With GGA-PBEsol, we obtain for ZrGeO4 (space group I-4m2) (remark: doubtful: it includes the strain energy of another functional's geometry) an energy of formation of -2.5 eV per atom. With SevenNet-0 (machine-learned potential), we obtain for Ca2PbF6 (space group P-3m1) an energy of formation of -3.4 eV per atom.